{"formula": "AlPt", "sg": "P213, no. 198", "case": "free-standing (100) slab, 3.9 nm thick,, 32-atomic-layer slab, Al/Pt termination on both sides, each cleaved 0.92 Å above the next Al/Pt layer, in-plane current along the more conductive <100> direction at 300 K", "xc": "PBEsol + non-self-consistent spin-orbit coupling on rescaled r2SCAN geometries", "remark": "not checked against measurements", "ballistic conductance per width [G₀/nm]": 8.04, "ballistic conductance per cross-sectional area [×10¹⁵ S/m²]": 0.160, "ratio to the bulk's ballistic conductance per area": 0.810, "ratio to the bulk's conductivity (at the same constant relaxation time)": 0.753}
{"formula": "Pt", "sg": "Fm-3m, no. 225", "case": "free-standing (111) slab, 1.13 nm thick,, 5 atomic layers thick, top surface covered by an ordered nitrogen overlayer at 7.5 atoms nm⁻², T = 300 K, current ∥ [1-21]", "xc": "r2SCAN on rescaled PBEsol geometries", "remark": "not checked against measurements", "ballistic conductance per width [G₀/nm]": 18.1, "ballistic conductance per cross-sectional area [×10¹⁵ S/m²]": 1.23, "ratio to the bulk's ballistic conductance per area": 0.599, "ratio to the bulk's conductivity (at the same constant relaxation time)": 0.432, "ratio to the clean film's ballistic conductance (along the same crystal direction)": 0.698}
{"formula": "NbAs", "sg": "I41md, no. 109", "case": "free-standing (001) slab, 2.95 nm thick,, thickness: 20 atomic layers, termination: asymmetric (Nb on top), top-side adsorbate: ordered F at 8.3 atoms/nm², temperature: 300 K, transport axis: in-plane <100> with the higher conductance", "xc": "PBEsol on rescaled r2SCAN geometries", "remark": "not checked against measurements", "ballistic conductance per width [G₀/nm]": 9.32, "ballistic conductance per cross-sectional area [×10¹⁵ S/m²]": 0.247, "ratio to the bulk's ballistic conductance per area": 4.55, "ratio to the bulk's conductivity (at the same constant relaxation time)": 3.50, "ratio to the clean film's ballistic conductance (along the same crystal direction)": 1.03}
{"formula": "AlMo3", "sg": "Pm-3n, no. 223", "case": "free-standing (100) slab, 1.18 nm thick,, 9 atomic layers thick, two Al/Mo-terminated surfaces, T = 300 K, current parallel to the more resistive in-plane <100> axis", "xc": "r2SCAN meta-GGA", "remark": "not checked against measurements", "ballistic conductance per width [G₀/nm]": 8.76, "ballistic conductance per cross-sectional area [×10¹⁵ S/m²]": 0.577, "ratio to the bulk's ballistic conductance per area": 1.00, "ratio to the bulk's conductivity (at the same constant relaxation time)": 0.727}
{"formula": "AlCu3", "sg": "Pmmn, no. 59", "case": "free-standing (100) slab, 0.84 nm thick,, [010] transport at 300 K, 4 atomic layers, axes labelled so that a is shorter than b", "xc": "PBEsol on rescaled r2SCAN geometries", "remark": "not checked against measurements", "ballistic conductance per width (Fermi level shifted by -0.2 eV) [G₀/nm]": 10.7, "ballistic conductance per width (Fermi level shifted by -0.1 eV) [G₀/nm]": 10.1, "ballistic conductance per width (Fermi level shifted by +0.1 eV) [G₀/nm]": 10.4, "ballistic conductance per width (Fermi level shifted by +0.2 eV) [G₀/nm]": 10.6}
{"formula": "W2N", "sg": "I41/amd, no. 141", "case": "free-standing (100) slab, 0.43 nm thick,, 2-atomic-layer film with current flowing along [010] at 300 K", "xc": "PBEsol + non-self-consistent spin-orbit coupling on rescaled r2SCAN geometries", "remark": "not checked against measurements", "ballistic conductance per width (Fermi level shifted by -0.2 eV) [G₀/nm]": 4.83, "ballistic conductance per width (Fermi level shifted by -0.1 eV) [G₀/nm]": 4.50, "ballistic conductance per width (Fermi level shifted by +0.1 eV) [G₀/nm]": 4.93, "ballistic conductance per width (Fermi level shifted by +0.2 eV) [G₀/nm]": 4.18}
{"formula": "ZrSi2", "sg": "Cmcm", "case": "free-standing 3.22 nm thick (010) film, 21 atomic layers, both faces Si-terminated and cut 2.14 Å above the next Zr layer, 300 K, current along [100]", "xc": "PBEsol on rescaled r2SCAN geometries", "remark": "not checked against measurements", "ballistic conductance per width (Fermi level shifted by -0.2 eV) [G₀/nm]": 15.5, "ballistic conductance per width (Fermi level shifted by -0.1 eV) [G₀/nm]": 15.1, "ballistic conductance per width (Fermi level shifted by +0.1 eV) [G₀/nm]": 15.1, "ballistic conductance per width (Fermi level shifted by +0.2 eV) [G₀/nm]": 16.5}
{"formula": "TiSi", "sg": "Pnma, no. 62", "case": "free-standing (100) slab, 1.95 nm thick,, 24 atomic layers thick, terminated on each side by Ti 0.86 Å above the next Si plane before relaxation, current in the [010] direction at 300 K", "xc": "RPBE on rescaled r2SCAN geometries", "remark": "not checked against measurements; very sensitive to the Fermi level", "ballistic conductance per width (Fermi level shifted by -0.2 eV) [G₀/nm]": 8.17, "ballistic conductance per width (Fermi level shifted by -0.1 eV) [G₀/nm]": 6.48, "ballistic conductance per width (Fermi level shifted by +0.1 eV) [G₀/nm]": 5.94, "ballistic conductance per width (Fermi level shifted by +0.2 eV) [G₀/nm]": 5.33}
{"formula": "PdSi", "sg": "Pnma, no. 62", "case": "free-standing (001) slab, 1.23 nm thick,, 16 atomic layers thick, terminated on each side by Si 0.73 Å above the next Pd plane before relaxation, current in the [100] direction at 300 K", "xc": "r2SCAN meta-GGA", "remark": "not checked against measurements", "ballistic conductance per width (Fermi level shifted by -0.2 eV) [G₀/nm]": 5.03, "ballistic conductance per width (Fermi level shifted by -0.1 eV) [G₀/nm]": 5.18, "ballistic conductance per width (Fermi level shifted by +0.1 eV) [G₀/nm]": 8.31, "ballistic conductance per width (Fermi level shifted by +0.2 eV) [G₀/nm]": 8.53}
{"formula": "Au", "sg": "Fm-3m, no. 225", "case": "free-standing (111) slab, 1.19 nm thick,, 5 atomic layers thick, top surface covered by an ordered chlorine overlayer at 6.8 atoms nm⁻², T = 300 K, current ∥ [10-1]", "xc": "RPBE on rescaled r2SCAN geometries", "remark": "not checked against measurements; the adsorbed atoms are so close that they probably repel and overlap", "ballistic conductance per width [G₀/nm]": 10.3, "ballistic conductance per cross-sectional area [×10¹⁵ S/m²]": 0.661, "ratio to the bulk's ballistic conductance per area": 0.758, "ratio to the bulk's conductivity (at the same constant relaxation time)": 0.536, "ratio to the clean film's ballistic conductance (along the same crystal direction)": 0.735}
{"formula": "Co", "sg": "P63/mmc", "case": "free-standing 0.79 nm thick (0001) film, 4 atomic layers, with 9.6 Cl atoms/nm² adsorbed in an ordered layer on the top face, 300 K, current along [1-100]", "xc": "r2SCAN on rescaled PBEsol geometries", "remark": "not checked against measurements; a lower magnetic state may have been missed; the adsorbed atoms are so close that they probably repel and overlap", "ballistic conductance per width (Fermi level shifted by -0.2 eV) [G₀/nm]": 10.2, "ballistic conductance per width (Fermi level shifted by -0.1 eV) [G₀/nm]": 10.5, "ballistic conductance per width (Fermi level shifted by +0.1 eV) [G₀/nm]": 10.1, "ballistic conductance per width (Fermi level shifted by +0.2 eV) [G₀/nm]": 11.4}
{"formula": "VSi2", "sg": "P6222, no. 180", "case": "free-standing (0001) slab, 1.05 nm thick,, 5-atomic-layer film with current flowing along [11-20] at 300 K", "xc": "RPBE on rescaled r2SCAN geometries", "remark": "not checked against measurements", "ballistic conductance per width (Fermi level shifted by -0.2 eV) [G₀/nm]": 4.49, "ballistic conductance per width (Fermi level shifted by -0.1 eV) [G₀/nm]": 3.87, "ballistic conductance per width (Fermi level shifted by +0.1 eV) [G₀/nm]": 4.72, "ballistic conductance per width (Fermi level shifted by +0.2 eV) [G₀/nm]": 5.41}